DFT results

Ca3Pd2 (R-3)
functional: r²SCAN
unscreened plasma energy of free electrons: 2.69 eV
least unscreened plasma energy over polarisations: 2.48 eV
lowest plasmon: 9.64 eV
plasmonic quality −ε1/ε2 at 633 nm: 0.79
sunlight absorbed by an opaque piece: 40 %
daylight through a 10 nm film: 46 %

Sc3AgGa2 (P-3m1)
functional: r²SCAN
unscreened plasma energy of free electrons: 2.68 eV
least unscreened plasma energy over polarisations: 2.47 eV
lowest plasmon: 13.67 eV
sunlight absorbed by an opaque piece: 48 %
daylight through a 10 nm film: 26 %
width of hyperbolic range: 0.00 eV

ScIr5Al4 (P4/mmm)
functional: r²SCAN
unscreened plasma energy of free electrons: 5.09 eV
least unscreened plasma energy over polarisations: 4.48 eV
sunlight absorbed by an opaque piece: 45 %
daylight through a 10 nm film: 35 %
mean interband ε2 from 800 to 2500 nm: 27

SrPt2AlSi (I-4m2)
functional: r²SCAN
unscreened plasma energy of free electrons: 5.66 eV
least unscreened plasma energy over polarisations: 3.36 eV
lowest plasmon: 15.27 eV
plasmonic quality −ε1/ε2 at 633 nm: 1.0
sunlight absorbed by an opaque piece: 31 %
daylight through a 10 nm film: 33 %

HfFe4In (F-43m)
functional: r²SCAN
unscreened plasma energy of free electrons: 2.85 eV
lowest plasmon: 16.60 eV
sunlight absorbed by an opaque piece: 40 %
daylight through a 10 nm film: 24 %
mean interband ε2 from 800 to 2500 nm: 54

CaSc2Ga9 (P4/mmm)
functional: r²SCAN
unscreened plasma energy of free electrons: 6.25 eV
lowest plasmon: 14.20 eV
plasmonic quality −ε1/ε2 at 633 nm: 0.55
sunlight absorbed by an opaque piece: 27 %
daylight through a 10 nm film: 12 %
width of hyperbolic range: 0.00 eV

Au2PtIn (I-4m2)
functional: r²SCAN
unscreened plasma energy of free electrons: 6.91 eV
least unscreened plasma energy over polarisations: 6.07 eV
plasmonic quality −ε1/ε2 at 633 nm: 0.11
sunlight absorbed by an opaque piece: 35 %
daylight through a 10 nm film: 30 %
width of hyperbolic range: 0.00 eV

ScHfRuZn (P4mm)
functional: r²SCAN
unscreened plasma energy of free electrons: 4.12 eV
least unscreened plasma energy over polarisations: 3.81 eV
lowest plasmon: 13.61 eV
sunlight absorbed by an opaque piece: 48 %
daylight through a 10 nm film: 21 %
width of hyperbolic range: 0.00 eV